Computed values

When Pt₄GdCa in No. 216 is calculated with DFT-r2SCAN, the K_0 is 162 GPa.
We ran r2SCAN+U+rVV10 on MnNiBi₂O₆ in No. 15 and found that its K_0 is 146 GPa.
We ran r2SCAN+rVV10 on Ta₄HfBa₃O₁₅ in No. 127 and found that its K_0 is 185 GPa.
We ran DFT-r2SCAN on Eu2In3Al in P3m1 and found that its K_0 is 46 GPa.
When Ga₃Nb₅ in No. 140 is calculated with DFT-r2SCAN, the K_0 is 176 GPa.
We ran DFT-r2SCAN on 6H-MoCr₂Ba₃O₉ and found that its K_0 is 141 GPa.
We ran r2SCAN+rVV10 on CrO₂F₂ in No. 14 and found that its K_0 is 21 GPa.
When Th₃SmN₄ in No. 221 is calculated with DFT-r2SCAN, the K_0 is 181 GPa.